antipolar orthorhombic (Pbca) Hf0.5Zr0.5O2 doped with 6.25 cat.% Gd, charge-compensated by oxygen vacancies on 1.56% of the O sites, on a (111) polar-phase template at -1% epitaxial strain, in its own energetically favored orientation, one Hf15Zr15Gd2O63 quasirandom configuration by r2SCAN (remark: not checked against measurements) -> energy relative to the polar Pca21 film -8.9 meV per formula unit